First-principles data

r2SCAN predicts that Co2MnSb (space group No. 63) has a mass per unit volume of 7.93 g/cm³, an energy above the lowest-energy combination of other phases of 84 meV/atom, a cohesive energy of 3.89 eV per atom and a DOS at the Fermi level of 0.74 per eV per atom.
r2SCAN predicts that Ti16Ni31Pt16 (space group No. 6) (non-spin-polarized) has a mass per unit volume of 11.73 g/cm³, a cohesive energy of 5.57 eV per atom and a DOS at the Fermi level of 0.244 per eV per atom.
r2SCAN gives SrLu2O4 (space group No. 63) a mass per unit volume of 8.45 g/cm³, an energy above the lowest-energy combination of other phases of 33 meV/atom and a cohesive energy of 6.72 eV per atom.
r2SCAN predicts that Fe3CoCu2 (space group No. 51) has a mass per unit volume of 8.46 g/cm³, an energy above the lowest-energy combination of other phases of 64 meV/atom, a cohesive energy of 4.44 eV per atom and a DOS at the Fermi level of 0.44 per eV per atom.
r2SCAN gives PtCuZn2 (space group No. 139) a mass per unit volume of 12.07 g/cm³, an energy above the lowest-energy combination of other phases of 9 meV/atom, a cohesive energy of 3.53 eV per atom and a DOS at the Fermi level of 0.32 per eV per atom.
r2SCAN+U+rVV10 predicts that GeMoO2(PO4) (space group No. 14) has a mass per unit volume of 4.38 g/cm³ and an energy above the lowest-energy combination of other phases of 79 meV/atom.
r2SCAN+rVV10 predicts that RbGe4Nb16Te16 (space group No. 6) has a mass per unit volume of 6.38 g/cm³, an energy above the lowest-energy combination of other phases of -15 meV/atom, a cohesive energy of 5.10 eV per atom and a DOS at the Fermi level of 0.12 per eV per atom.
r2SCAN gives ferroelectric LiTaO3 (space group R3c) a mass per unit volume of 7.45 g/cm³, an energy above the lowest-energy combination of other phases of -38 meV/atom and a cohesive energy of 6.53 eV per atom. Experimentally, it has a density of 7.45 g/cm³ (3m, single crystal).
r2SCAN gives Fe2MnGe (space group No. 11) a mass per unit volume of 7.76 g/cm³, a cohesive energy of 4.19 eV per atom and a DOS at the Fermi level of 0.523 per eV per atom.
r2SCAN+rVV10 predicts that Ge9Se2 (space group No. 164) has a mass per unit volume of 5.24 g/cm³, an energy above the lowest-energy combination of other phases of 53 meV/atom and a cohesive energy of 3.85 eV per atom.
r2SCAN+rVV10 gives Sb2(PO4)2(P2O7) (space group No. 147) a mass per unit volume of 3.81 g/cm³, an energy above the lowest-energy combination of other phases of 30 meV/atom and a cohesive energy of 4.99 eV per atom.
r2SCAN predicts that Pd3Cu22Ag2Au9 (space group No. 12) has a mass per unit volume of 12.49 g/cm³, an energy above the lowest-energy combination of other phases of 33 meV/atom, a cohesive energy of 3.78 eV per atom and a DOS at the Fermi level of 0.25 per eV per atom.
r2SCAN+rVV10 gives Cs2WO(O2)F4 (space group No. 1) a mass per unit volume of 5.34 g/cm³, an energy above the lowest-energy combination of other phases of 73 meV/atom and a cohesive energy of 4.79 eV per atom.
PBEsol predicts that Zr2TaSi2 (space group No. 127) has a mass per unit volume of 8.09 g/cm³, an energy above the lowest-energy combination of other phases of -14 meV/atom and a DOS at the Fermi level of 0.37 per eV per atom.
r2SCAN+rVV10 predicts that Pt3Rh4Se13 (space group No. 143) has a mass per unit volume of 8.38 g/cm³, a cohesive energy of 4.27 eV per atom and a DOS at the Fermi level of 0.329 per eV per atom.
PBEsol gives Hf3Zr2TiC4N2 (space group Pmma) a mass per unit volume of 9.90 g/cm³, an energy above the lowest-energy combination of other phases of 42 meV/atom and a DOS at the Fermi level of 0.22 per eV per atom.
r2SCAN+rVV10 predicts that BaIn2Al4Se8 (space group No. 89) has a mass per unit volume of 4.60 g/cm³ and a cohesive energy of 4.09 eV per atom.
r2SCAN gives Ca3Hf5Zr2N10 (space group No. 12) a mass per unit volume of 8.96 g/cm³, an energy above the lowest-energy combination of other phases of 21 meV/atom, a cohesive energy of 6.72 eV per atom and a DOS at the Fermi level of 0.19 per eV per atom.
r2SCAN predicts that MgAs2O6 (space group No. 136) has a mass per unit volume of 5.31 g/cm³, an energy above the lowest-energy combination of other phases of 114 meV/atom and a cohesive energy of 4.38 eV per atom.
r2SCAN predicts that La16Au24Al7Pb (space group No. 42) has a mass per unit volume of 10.44 g/cm³, an energy above the lowest-energy combination of other phases of 11 meV/atom, a cohesive energy of 4.47 eV per atom and a DOS at the Fermi level of 0.62 per eV per atom.
r2SCAN gives MgNb3O6 (space group No. 189) a mass per unit volume of 5.51 g/cm³, a cohesive energy of 6.51 eV per atom and a DOS at the Fermi level of 0.177 per eV per atom.
r2SCAN gives CaIr2O6 (space group No. 162) a mass per unit volume of 7.46 g/cm³, an energy above the lowest-energy combination of other phases of 15 meV/atom and a cohesive energy of 5.11 eV per atom.
r2SCAN+rVV10 gives AgIn(CO3)2 (space group No. 176) a mass per unit volume of 4.88 g/cm³, an energy above the lowest-energy combination of other phases of 5 meV/atom and a cohesive energy of 5.24 eV per atom.
r2SCAN predicts that Mo has a mass per unit volume of 10.19 g/cm³, a cohesive energy of 5.63 eV per atom and a DOS at the Fermi level of 0.553 per eV per atom. In the lab, it shows a density of 10.22 g/cm³ (at STP) and a cohesive energy of 6.82 eV per atom (bcc).